First-principles data

Within r2SCAN+rVV10, Rb2CuVSe4 [Fddd, no. 70] is found to have a net magnetic moment μ of 0.00 μB/atom.
EuAlH5 [Immm, no. 71] was studied in r2SCAN+U, with Eu²⁺ and U = 5 eV, where its r2SCAN+U energy of the lowest unoccupied 4f state equals 9.0 eV and its highest filled 4f level in r2SCAN+U equals -1.3 eV.
CuCrO4 [Cmcm] was studied in r2SCAN+U, where its max. atomic moment equals 0.68 μ_B, its μ_0M equals 0.00 T and its FM stabilisation energy against the most favourable competing order equals -6 meV per magnetic atom.
Within r²SCAN, VW2C3 [R-3m, no. 166] is found to have a net magnetic moment μ of 0.00 μB/atom.